Computed values

We ran PBEsol on ordered Sc0.5Al0.5N (#123) (+1.2% uniaxial strain along [110]) and found that its hole effective mass (harmonic mean over directions) is 0.275 m_0, its arithmetic mean of the Voigt and Reuss shear moduli is 174.7 GPa, its VRH-averaged elastic modulus E is 414.8 GPa, its ΔE vs. the undeformed cell is 1.486 meV atom⁻¹ and its uniaxial stress σ (positive in tension) is 4.067 GPa.